| Compound | Space group | System | Method | Remark | Result |
|---|---|---|---|---|---|
| K3Ni2F7 | I4/mmm, tetragonal | - | DD-r²SCANH | not the ground state | computed largest energy gap near the Fermi level 9.616 eV; computed E_gap (HOMO-LUMO) 9.616 eV; max. atomic spin moment ms 1.862 Bohr magnetons |
| Na5PuO6 | C2/m | S substituting for O (site 1 of 2), 1 in 18 | B3PW91 | - | computed largest energy gap near the Fermi level 2.891 eV; computed E_gap (HOMO-LUMO) 2.891 eV; total spin moment per cell 3 Bohr magnetons; max. atomic spin moment ms 1.595 Bohr magnetons |